Computed values

tetragonal Ga5N4Sb (#119) by r2SCAN => density 6.050 g/cm³, mean distance to the nearest neighbour 2.064 Å, lattice constant a 3.151 Å, lattice constant c 29.09 Å, mean distance from the N site to its 4 nearest neighbours 1.949 Å
PdAlSn (F-43m) by r2SCAN => density 7.157 g/cm³, mean distance to the nearest neighbour 2.668 Å, mean distance from Al to its 4 nearest neighbours 2.668 Å, mean distance from Sn to its 4 nearest neighbours 2.668 Å
rhombohedral F2OSeY2 (#166) by HSE06 => density 5.530 g/cm³, mean distance to the nearest neighbour 2.375 Å, lattice constant a 3.900 Å, lattice constant c 42.51 Å, mean distance from the Y site to its first shell of neighbours 2.341 Å
rhombohedral As4GaIn4Sb (#160) by r2SCAN => density 5.506 g/cm³, mean distance to the nearest neighbour 2.610 Å, lattice constant a 4.323 Å, lattice constant c 53.12 Å, mean distance from the As site to its 4 nearest neighbours 2.624 Å
monoclinic GaInSe2Te2Zn (#5) by HSE06 => density 5.349 g/cm³, mean distance to the nearest neighbour 2.538 Å, lattice constant a 8.213 Å, lattice constant b 11.88 Å, lattice constant c 5.870 Å, β of the conventional cell 134.0 °
trigonal CuLi3Ni8 (#164) by r2SCAN => density 7.056 g/cm³, mean distance to the nearest neighbour 2.424 Å, lattice constant a 4.929 Å, lattice constant c 6.194 Å, mean distance from Cu to its 12 nearest neighbours 2.480 Å, mean distance from Li to its 12 nearest neighbours 2.508 Å
TiZrGe (I4/mmm) by r2SCAN => density 6.404 g/cm³, mean distance to the nearest neighbour 2.637 Å, lattice constant a 3.853 Å, lattice constant c 14.79 Å, mean distance from the Zr site to its 8 nearest neighbours 2.812 Å
rhombohedral Ca2Ni3Sn (#166) by r2SCAN => density 5.898 g/cm³, mean distance to the nearest neighbour 2.759 Å, lattice constant a 5.399 Å, lattice constant c 12.54 Å, mean distance from the Ni site to its 12 nearest neighbours 2.882 Å
ZrS2 (P63mc) by r2SCAN+D3(BJ) => density 3.743 g/cm³, mean distance to the nearest neighbour 2.563 Å, lattice constant a 3.672 Å, lattice constant c 11.80 Å, mean distance from the Zr site to its 6 nearest neighbours 2.563 Å; vs experimental value: ZrS2 (hexagonal, P-3m1): density 3.87 g/cm³
KTaO2 (P63/mmc) by r2SCAN => density 8.351 g/cm³, mean distance to the nearest neighbour 2.267 Å, lattice constant a 2.992 Å, lattice constant c 12.93 Å, mean distance from the K site to its 6 nearest neighbours 2.599 Å
orthorhombic C3SiTa4 (#25) by r2SCAN => density 12.63 g/cm³, mean distance to the nearest neighbour 2.266 Å, lattice constant a 3.035 Å, lattice constant b 6.475 Å, lattice constant c 5.273 Å, mean distance from the Ta site to its 6 nearest neighbours 2.378 Å
tetragonal Ga2GeN4Zn (#82) by HSE06 => density 6.104 g/cm³, mean distance to the nearest neighbour 1.908 Å, lattice constant a 4.485 Å, lattice constant c 9.021 Å, mean distance from the Ga site to its 4 nearest neighbours 1.947 Å